| compound | space group | theory | electronic density of states near the Fermi level (within about 0.4 eV) [states/eV per atom] |
|---|---|---|---|
| Sc2Pd5Au5 | C2/m | TM | 0.325 |